Simulation summary

Compound; Space group; Case; Method; Remark; Result
MnP-type IrSi; -; (011) face; RPBE; on (011), O next to Si, H to Ir; "barrier to splitting adsorbed H2O in RPBE 0.24 eV; transition-state energy for splitting H2O in RPBE -0.10 eV; energy of H2O's fragments side by side in RPBE -1.35 eV"
ThNi2Zn9; I41/amd; (210) face; RPBE; on (210), O next to Th, H to Ni and Th; "barrier to splitting adsorbed H2O in RPBE 0.34 eV; transition-state energy for splitting H2O in RPBE -0.31 eV; energy of H2O's fragments side by side in RPBE -1.73 eV"
HfTa2N4; C2/m; (201) face; RPBE; on (201), O next to Hf, H to N and Ta; "barrier to splitting adsorbed H2O in RPBE 0.48 eV; transition-state energy for splitting H2O in RPBE -0.01 eV"
CaPtIn; Pnma; (210) face; RPBE; on (210), O next to Ca, H to Pt; "barrier to splitting adsorbed H2O in RPBE 0.31 eV; transition-state energy for splitting H2O in RPBE -0.254 eV; energy of H2O's fragments side by side in RPBE -0.86 eV"
Hf5Al3C; P63/mcm; (10-10) face; RPBE; on (10−10), O next to Hf, H to Al and Hf; "barrier to splitting adsorbed H2O in RPBE 0.39 eV; transition-state energy for splitting H2O in RPBE -0.235 eV"
GdCu5; P6/mmm; (10-10) surface; RPBE; on the GdCu side of (10−10), O next to Gd, H to Cu; "barrier to splitting adsorbed H2O in RPBE 0.27 eV; transition-state energy for splitting H2O in RPBE -0.36 eV"
HfZrRu2; Fm-3m; (110) face; RPBE; on (110), O next to Zr, H to Ru and Zr; "barrier to splitting adsorbed H2O in RPBE 0.35 eV; transition-state energy for splitting H2O in RPBE -0.23 eV"
HfSn2; P6222; (11-21) face; RPBE; on (11−21), next to Hf; "barrier to splitting adsorbed H2O in RPBE 0.57 eV; transition-state energy for splitting H2O in RPBE -0.057 eV"
MgCoSi2; Cmcm; (010) face; RPBE; on (010), O next to Mg, H to Mg and Si; "barrier to splitting adsorbed H2O in RPBE 0.39 eV; transition-state energy for splitting H2O in RPBE -0.33 eV"
GaTi3N2; P63/mmc; (10-10) face; RPBE; on (10−10), O next to Ti, H to Ga and Ti; "barrier to splitting adsorbed H2O in RPBE 0.40 eV; transition-state energy for splitting H2O in RPBE -0.092 eV; energy of H2O's fragments side by side in RPBE -1.28 eV"
CrCoAs; P-62m; (11-21) face; RPBE; on the CoAs side of (11−21), O next to Cr, H to Co and Cr; "barrier to splitting adsorbed H2O in RPBE 0.47 eV; transition-state energy for splitting H2O in RPBE -0.017 eV"